compound  space group  system  method  calculated band-gap energy [eV]
ordered In0.5Al0.5Sb  P-4m2  (001) in-plane biaxial strain of -0.8%  DD-RSH-CAM  1.12
ordered Hf0.5Zr0.5Mo  P4/mmm  -  HISS+SOC  0.00
SrGa2Se2Te2  Cccm  in the unit cell of BaGa2Se2Te2  PBEsol  1.04
La5YAu4Zn2  I4mm  -  PBEsol  0.00